First-principles data

crystal; space group; case; theory; remark; result
Ti4Al3Si5; Cm; -; MACE-MPA-0 (machine-learned potential); -; atomic volume 14.8 Å^3/atom
IrCu; R-3m; (11-20) facet, 8.0 Å film; BLYP; doubtful: it includes the strain energy of another functional's geometry; surface energy γ 1.55 J/m²
TiMoSi2; P21/m; (110) surface, 9.2 Å film; DFT (PBEsol); -; surface energy γ 2.22 J/m²
Pt2Ga3; P-3m1; (0001) surface, 5.2 Å film; WC; -; DOS near E_F (about ±0.2 eV) 0.404 states/eV per atom
TiNbCo6; P4/mmm; -; DFT (PBEsol); -; DOS near E_F (about ±0.4 eV) 1.200 states/eV per atom
MgO; -; (001) film, about 10 Å thick; WC; -; ionization potential 5.11 eV
Ag2Na2OTe; Cmm2; (100) facet, 16.3 Å film; DFT (PBE); -; theoretical smallest direct gap 1.594 eV
Ge5SSeTe3; Cm; (010) facet, 8.2 Å film; PBE0@PBE; -; theoretical band gap E_g 1.93 eV